Simulation summary

cubic BC<sub>4</sub>CuN<sub>4</sub> [P-43m, #215], Se-for-N substitution (Se<sub>N</sub>), 1 of 16 replaced by r2SCAN0 → total magnetic moment per cell 1 μB, max. atomic spin moment m<sub>s</sub> 0.437 μB
MgCd2ZnO4 [Cm], N substituting for O (site 6 of 8), 12.5% N by DFT (PBEsol) → total magnetic moment per cell 1 μB, max. atomic spin moment m<sub>s</sub> 0.585 μB
Mo7CrN8 [P3m1], Bi substituting for Mo (site 3 of 3), 1 in 14 by HSE12 → total magnetic moment per cell 3.449 μB, max. atomic spin moment m<sub>s</sub> 2.465 μB
rhombohedral Ge<sub>3</sub>N<sub>8</sub>SiZr<sub>2</sub> [R3m, #160], Sb-for-Si substitution (Sb<sub>Si</sub>), 1 of 4 replaced by Hartree-Fock → total magnetic moment per cell 1 μB, max. atomic spin moment m<sub>s</sub> 0.500 μB
rhombohedral Br<sub>6</sub>InNaSr<sub>2</sub> [R3, #146], neutral Br-site vacancy (V<sub>Br</sub>) (site 1 of 2), 30 atoms per supercell by r2SCAN meta-GGA → total magnetic moment per cell 1 μB, max. atomic spin moment m<sub>s</sub> 0.163 μB
tetragonal BaO<sub>3</sub>Sn [I4/mcm, #140], N-for-O substitution (N<sub>O</sub>) (site 2 of 2), 1 of 18 replaced by DFT (PBEsol) → total magnetic moment per cell 1 μB, max. atomic spin moment m<sub>s</sub> 0.512 μB
theta-Al2O3 [C2/m], As substituting for O (site 1 of 3), 1 in 36 by DFT (PBEsol) → total magnetic moment per cell 1 μB, max. atomic spin moment m<sub>s</sub> 0.312 μB
trigonal AlAs<sub>2</sub>In<sub>3</sub>P<sub>2</sub> [P3m1, #156], neutral As-site vacancy (V<sub>As</sub>) (next to 4 In), 32 atoms per supercell by r2SCAN meta-GGA (remark: doubtful: the moment doesn't fit the electron count, so bands are partly filled on this k-mesh) → total magnetic moment per cell 0.759 μB, max. atomic spin moment m<sub>s</sub> 0.088 μB
Sn4Ge3Si5 [P3m1], As substituting for Si (site 5 of 5), 1 in 15 by BEEF-vdW (remark: doubtful) → total magnetic moment per cell 0.276 μB, max. atomic spin moment m<sub>s</sub> 0.024 μB
monoclinic Cd<sub>3</sub>Te<sub>4</sub>Zn [Pm, #6], neutral Cd-site vacancy (V<sub>Cd</sub>) (site 3 of 3), 32 atoms per supercell by SCAN0 (remark: doubtful) → total magnetic moment per cell 2 μB, max. atomic spin moment m<sub>s</sub> 0.304 μB
monoclinic RbSc<sub>5</sub>Te<sub>8</sub> [C2/m, #12], neutral Te-site vacancy (V<sub>Te</sub>) (site 2 of 4), 28 atoms per supercell by SCAN+rVV10 (remark: doubtful: the moment doesn't fit the electron count, so bands are partly filled on this k-mesh) → total magnetic moment per cell 1.558 μB, max. atomic spin moment m<sub>s</sub> 0.188 μB
LiLa2MoO6 [P21/c], neutral O vacancy (site 3 of 3), 40-atom cell by r2SCAN meta-GGA → total magnetic moment per cell 6 μB
Ge3Si [P3m1], As substituting for Si (site 1 of 4), 1 in 12 by HSE06 hybrid DFT (remark: doubtful) → total magnetic moment per cell 1 μB
trigonal CMgO<sub>3</sub> [P321, #150], neutral Mg-site vacancy (V<sub>Mg</sub>) (site 1 of 2), 45 atoms per supercell by DFT-LDA → total magnetic moment per cell 1.999 μB, max. atomic spin moment m<sub>s</sub> 0.143 μB
tetragonal MnNbPt<sub>14</sub> [P4/mmm, #123], neutral Pt-site vacancy (V<sub>Pt</sub>) (site 5 of 5), 32 atoms per supercell by mBEEF (remark: doubtful) → total magnetic moment per cell 8.478 μB
tetragonal Li<sub>2</sub>MnSe<sub>4</sub>Sn [I-4, #82], neutral Se-site vacancy (V<sub>Se</sub>), 32 atoms per supercell by DFT (PBEsol) → total magnetic moment per cell 0.000 μB, max. atomic spin moment m<sub>s</sub> 4.157 μB
InCrGaF6 [C2], neutral F interstitial, 27-atom cell by r2SCAN meta-GGA → total magnetic moment per cell 11 μB, max. atomic spin moment m<sub>s</sub> 3.275 μB
O1-NiO<sub>2</sub> [P-3m1, #164], Mg-for-Ni substitution (Mg<sub>Ni</sub>), 1 of 9 replaced by DFT-LDA → total magnetic moment per cell 0.000 μB, max. atomic spin moment m<sub>s</sub> 0.000 μB
rhombohedral Al<sub>2</sub>Ga<sub>2</sub>In<sub>3</sub>P<sub>7</sub> [R3m, #160], neutral P-site vacancy (V<sub>P</sub>) (site 5 of 7), 42 atoms per supercell by DFT (PBEsol) (remark: doubtful) → total magnetic moment per cell 0.333 μB, max. atomic spin moment m<sub>s</sub> 0.033 μB
tetragonal Al<sub>6</sub>N<sub>8</sub>SnZn [P-42m, #111], Pb-for-Al substitution (Pb<sub>Al</sub>) (site 3 of 3), 1 of 12 replaced by DFT (PBEsol) (remark: doubtful) → total magnetic moment per cell 0.109 μB, max. atomic spin moment m<sub>s</sub> 0.016 μB
tetragonal Ag<sub>2</sub>Cs<sub>2</sub>S<sub>4</sub>Ti [P4<sub>2</sub>/mcm, #132], Sb-for-Ti substitution (Sb<sub>Ti</sub>), 1 of 4 replaced by r2SCAN meta-GGA → total magnetic moment per cell 1 μB, max. atomic spin moment m<sub>s</sub> 0.160 μB
orthorhombic CaO<sub>3</sub>Ti [Pnma, #62], Ag-for-Ti substitution (Ag<sub>Ti</sub>), 1 of 8 replaced by r2SCAN meta-GGA (remark: doubtful) → total magnetic moment per cell 0.111 μB, max. atomic spin moment m<sub>s</sub> 0.041 μB
BiTaO4 [P-1], Rh substituting for Ta (site 1 of 2), 1 in 4 by r2SCAN meta-GGA → total magnetic moment per cell 1.999 μB, max. atomic spin moment m<sub>s</sub> 0.927 μB
rhombohedral BiAlO3 [R3c], Ni substituting for Bi, 1 in 8 by r2SCAN+rVV10 → total magnetic moment per cell 3 μB, max. atomic spin moment m<sub>s</sub> 1.702 μB